At the r2SCAN+rVV10 level, Mo8N5 (space group P-4m2) (remark: doubtful: it includes the strain energy of another functional's geometry) shows a formation energy from the elements of -0.39 eV/atom.
According to GFN1-xTB (tight binding), GaAlP₂ (space group P4̄m2) (external pressure of 3 GPa) has an atomic volume of 21.0 Å³/atom.
According to GGA-PBE, WVN₂ (space group P3̄m1) has an atomic volume of 9.5 Å³/atom.
At the GGA-PBEsol level, CoNiSi4 (space group R-3m) (+2% biaxial strain in the (10-10) plane) shows an atomic volume of 13.0 Å³/atom.